r²SCAN+rVV10 with HSE06 band edges predicts that the Hf3Te2(001)/LaOBr(001) interface (remark: this method failed a lab check: a barrier's change between two metals on one substrate) has an electron barrier of 1.39 eV and a hole barrier of 3.63 eV.

r²SCAN gives In2Sc6O [P-3m1] a net magnetic moment of 0.4 μB per atom.

r²SCAN+rVV10 predicts that Fm-3m BaSe(100) on F-43m CdTe(100) has a work of separation of 0.569 J/m², a shortest distance across of 2.71 Å and an interface dipole of -1.45 eV.

r²SCAN+rVV10 with HSE06 band edges gives the Ti3Al(10-10)/MgI2(0001) interface (remark: this method failed a lab check: a barrier's change between two metals on one substrate) an electron barrier of 0.407 eV and a hole barrier of 3.73 eV.

r²SCAN+rVV10 with HSE06 band edges predicts that K2Se(111) on Sr2Ge(100) has a valence offset (film less substrate) of -3.05 eV and a conduction offset (film less substrate) of -0.878 eV.

r²SCAN+rVV10 with HSE06 band edges gives Li2Te(110) on CdTe(110) a valence offset (film less substrate) of -0.408 eV and a conduction offset (film less substrate) of 1.22 eV.

HSE06 predicts that ordered InBr0.5Cl0.5 [Pmc21] has a theoretical least direct gap of 2.16 eV and a theoretical band gap with spin-orbit coupling of 1.46 eV.

r²SCAN+rVV10 predicts that TaAs(101) grown on GaSb(110) has a shortest distance across of 2.56 Å and an interface dipole of 0.521 eV.

r²SCAN+rVV10 predicts that InAs(110) grown on Ba3W2O9(01-12) has a work of separation of 0.575 J/m², a shortest distance across of 2.29 Å and an interface dipole of 1.25 eV.

HSE06 gives YSr2Tl3O8 [Pmc21] a theoretical least direct gap of 1.91 eV.

r²SCAN gives AlScY2O6(211) [P42] (remark: perhaps lowered by a distortion) a surface energy of 1.6 J/m².

HSE06 predicts that NH4NaLi2Lu3Be2F17 [P31c] has a theoretical least direct gap of 8.91 eV.

r²SCAN predicts that Sn3In3Cd2O12 [R3] has a net magnetic moment of 0.0 μB per atom.

r²SCAN gives Mg2NdSi2 [P4/mmm] a volume of 21 Å³ per atom.

HSE06+SOC gives the interface of Si0.4375Ge0.5625 with Si0.8125Ge0.1875, coherently strained to (001)-oriented Si0.75Ge0.25 an electron barrier from the first layer into the second of -0.210 eV, a hole barrier from the first layer into the second of 0.363 eV, a theoretical first layer's gap of 0.854 eV and a theoretical second layer's gap of 1.01 eV.

r²SCAN+rVV10 predicts that MgCl2(0001) grown on InGaP2(100) [zincblende (110)] has a work of separation of 0.168 J/m², a shortest distance across of 3.43 Å and an interface dipole of -0.134 eV.

r²SCAN+rVV10 predicts that Al(110) grown on CdF2(110), lattice match 3 has a shortest distance across of 1.84 Å and an interface dipole of 0.267 eV.

r²SCAN+rVV10 gives Ba2Nb5O9(001) grown on Cs2O(0001) a shortest distance across of 3.08 Å and an interface dipole of 1.67 eV.

r²SCAN+rVV10 with HSE06 band edges predicts that HfSiO4(100) on Ca2GeO4(101) has a valence offset (film less substrate) of -0.354 eV and a conduction offset (film less substrate) of 1.48 eV.

r²SCAN gives Mg2CaN2 [P-3m1] a shear modulus of 82 GPa and a Young's modulus of 198 GPa.

r²SCAN+rVV10 predicts that PdCoO2(01-12) grown on CdCN2(11-20) (remark: this method failed a lab check: work of separation) has a work of separation of 0.942 J/m².

r²SCAN+rVV10 with HSE06 band edges gives the ScAl3(111)/InF3(01-12) interface (remark: this method failed a lab check: a barrier's change between two metals on one substrate) an electron barrier of 0.135 eV and a hole barrier of 6.30 eV.

r²SCAN+rVV10 with HSE06 band edges predicts that AlF3(0001) on LaCuOSe(101) has a valence offset (film less substrate) of -6.50 eV and a conduction offset (film less substrate) of 1.62 eV.

r²SCAN+rVV10 predicts that I-42m Cu2CdSnS4(001) on Pa-3 PtP2(100) has a work of separation of 0.978 J/m², a shortest distance across of 2.24 Å and an interface dipole of -0.275 eV.